Computed values

fcc Ni, Ag_Ni; RPBE (remark: this method missed its lab check); relaxation volume 7.2 Å³; slope of the defect formation energy versus biaxial strain in the (111) plane (tensile positive) -115 meV/%; dE_f/dε (uniaxial stress ∥ [100], tensile ε > 0) -23 meV/%
monoclinic ZrO2 (P2_1/c, monoclinic), C_O, charge +2, spin 1, on the O site with 3 Zr at a mean 2.09 Å, about C1 symmetry, nucleus: O with 4 Zr at 2.15 to 2.28 Å, 2.67 Å from the atom with the most spin; DD-PBE0 on HSE06 geometries (remark: this charge is never the stable one; the ground state is unsure); ¹⁷O isotropic hyperfine coupling constant -6.61 MHz; A_dip(¹⁷O) (A∥ = A_iso + 2A_dip) -2.44 MHz; electric quadrupole interaction constant eQV_zz/h of O-17 -0.53 MHz; Voronoi spin population of the atom 0.040 electrons